Simulation summary

Formula & Case & Functional & Remark & Barrier to hop into a neighbouring Ru vacancy [eV] \\
\hline
Hf on Ru's site in amorphous Ru50Ti50 & mean over sites & PBEsol on r2SCAN geometries & not checked against measurements; a learned potential made the glass; some hops end in hardly any well; only 2 sites gave a value; sites were chosen for an easy hop of the host's atom & 0.30 \\